| Formula | Space group | Case | Method | Bulk elastic modulus [GPa] |
|---|---|---|---|---|
| Sr4SeTe3 | Cmmm, No. 65 | lattice parameters set to Ca4SeTe3 values | DFT (r2SCAN) | 67 |